DFT results

PET-OMat-S (machine-learned potential) gives the neutral Sn vacancy (V_Sn) (site 1 of 2) in Ir₅In₂Sn₅ intermetallic (I4mm, #107) (36 atoms per supercell, pure elements as reference) a formation energy of 2.92 eV. PBEsol predicts that actinium copper fluoride (AcCuF₆) (R-3m, #166) has an elastic constant C44 of 39.44 GPa, a largest spin moment on one atom of 1.070 μB, a Poisson's ratio (Hill average) of 0.321, a longitudinal speed of sound in a polycrystal of 4.951 km/s, a transverse speed of sound in a polycrystal of 2.544 km/s and an elastic Debye temperature of 365.3 K. PET-OMat-S (machine-learned potential) predicts that Mg₅Pb₃S₄Se₂Te₂ (I4mm, #107) has a highest zone-centre vibration of the computed cell of 269.7 cm⁻¹. r2SCAN gives the (100) facet of zirconium chromium nitride (Zr₃Cr₂N₅) (C2/m, #12) (film thickness 13.1 Å) a net magnetic moment of 0.59 μB per atom. PBEsol gives the neutral Sn vacancy (V_Sn) in Ti₆PdSn intermetallic (Pm-3, #200) (32-atom host supercell) a density of states within about 0.4 eV of the Fermi level of 1.327 states/eV per atom. r2SCAN predicts that the (100) surface of Mg2Cd3Te5 (I-4m2) (9.2 Å film) has an ionization potential of 5.78 eV. HISS predicts that the (010) facet of Y₂ScRh₃ intermetallic (Cmmm, #65) (film thickness 14.1 Å) (remark: doubtful) has a density of states within about 0.2 eV of the Fermi level of 0.474 states/eV per atom. PBEsol predicts that rubidium silver chloride (RbAg₂Cl₃) (Immm, #71) has a volume of 25.8 Å³ per atom. HSE06 gives C₄PSi₂₇ (P1, #1) (dopants on mutually distant sites) (remark: doubtful: it includes the strain energy of another functional's geometry) an interaction energy of the pair (negative for attraction) of 0.157 eV. MVS gives the (110) facet of tungsten ruthenium silicide (WRu₂Si) (P4/mmm, #123) (film thickness 6.0 Å) a density of states within about 0.2 eV of the Fermi level of 0.692 states/eV per atom. r2SCAN+rVV10 predicts that Lu substituting for Ba (Lu_Ba) in barium nickel oxide (Ba₃NiO₄) (R-3c, #167) (sublattice concentration 1/12) has a net spin moment of the cell of 7 μB and a largest spin moment on one atom of 1.393 μB. HSE06 predicts that the (010) facet of BaPd₂Al₅ intermetallic (Immm, #71) (film thickness 14.6 Å) (remark: doubtful: it includes the strain energy of another functional's geometry) has a surface energy of 1.15 J/m². r2SCAN predicts that Cr substituting for Fe in FeGe2 (I4/mcm) (1 in 8) has a density of states within about 0.4 eV of the Fermi level of 0.399 states/eV per atom, a spin polarisation near the Fermi level of -5.08 % and a largest spin moment on one atom of 2.199 μB. PBEsol gives the (110) surface of ZrNiCuAl (F-43m) (4.3 Å film) (remark: doubtful: the gap is so narrow that the bands may be crossed or inverted) a calculated band gap of 0.09 eV. r2SCAN gives Pb2Sn2MgCdSe6 (C2) a volume of 26.4 Å³ per atom. LDA gives the neutral Cl vacancy (V_Cl) in a sheet of AsClSe (36-atom host supercell) (remark: doubtful) a work function of 4.82 eV.